Computed values

1. Co₂GaY₃ (No. 123), -2.25% biaxial strain in the (001) plane: LDA magnetic moment 0.13 μB/atom
2. Fe₂O₆Sr (No. 162): PBEsol (remark: not the ground state) magnetic moment 0.67 μB/atom